Within r2SCAN, Ru solute atom in the Σ7 (321)/[-111] symmetric tilt GB in face-centred cubic Ir (solute on the roomiest Ir site, 0.83 nm² of boundary per solute atom) (remark: this method missed its lab check) is found to have a ΔE_seg (bulk Ir substitutional reference, negative = exothermic segregation) of 0.10 eV.